Simulation summary

DFT-r2SCAN predicts that an N dangling bond (backed by three Ga) with added H near the interface of Si3N4 on the polar faces of GaN (1.1 Å into the GaN from interface 2, the N face, (000-1), of GaN against Si3N4) (remark: one site in one model; shallow levels aren't counted; a lower structure may be missing) has a defect charge q stable over the whole GaN bandgap of 0.00 e.